A Zn atom (bonded to 4 O; 2.43 Å from the defect) at interstitial H (charge -1; as H on metal; nearest metals Ga at 1.6 Å, Zn at 2.0 Å, Zn at 2.4 Å, Ga at 3.1 Å and Zn at 3.1 Å) in amorphous phase of InGaZnO$_4$ (3 K/ps quench) was studied in DFT-r2SCAN (remark: such values missed their lab check; a learned potential made the glass; usually not the lowest form at this charge), where its ⁶⁷Zn NMR quadrupolar coupling parameter C_Q equals 21.5 MHz and its asymmetry parameter η of the electric field gradient tensor equals 0.40.